DFT results

Li6S2HCl in C2 by DFT-PBEsol -> formation energy -1.11 eV atom⁻¹
HfPbS₃ in Pnma by HSE06@PBE -> computed band gap 2.41 eV